Computed values

* argutite (GeO2), Hf replacing Ge, charge-state-specific ground-state geometry: DD-r2SCAN (remark: not checked against measurements) lowest principal elastic dipole moment at charge 0 (positive sign: defect expands the lattice) 12.3 eV, median of the three elastic dipole tensor eigenvalues for the defect with charge 0 (positive when the crystal tends to expand) 20.3 eV, maximum eigenvalue of the elastic dipole tensor Pij for q = 0 (positive = expansive) 23.9 eV